With r2SCAN+rVV10, we obtain for ScKCs₂Br₆ (space group Fm-3m) a valence-band separation E_v1 − E_v2 of 0.00 eV.
Calculations on Sr6MgAg2 (space group Immm) with r²SCAN yield an orbital-resolved DOS at E_F for Sr 4d (eV⁻¹ per Sr atom) of 0.87 and an orbital-resolved DOS at E_F for Ag 4d (eV⁻¹ per Ag atom) of 0.023.
Calculations on C9H11N3O2S (space group P-1) with r2SCAN+rVV10 shifted to the HSE06 gap yield a refractive index n (λ → ∞) of 1.93, an electronic dielectric constant of 3.72, a n(589 nm) of 2.06, a long-wavelength Δn of 0.728, a birefringence at a wavelength of 589 nm of 0.961 and a photon energy hν at the 1 per micron onset of direct absorption of 2.95 eV.
Calculations on V5CrRu2 (space group I4/mmm) with r²SCAN yield a K_0 of 213 GPa.